Computed values

Calculations on PdCu2Au4 (P4/mmm) with EAM (force field) yield an energy relative to the composition-weighted average of PdAu6 and PdCu6 in their P4/mmm forms of -79.17 meV atom⁻¹.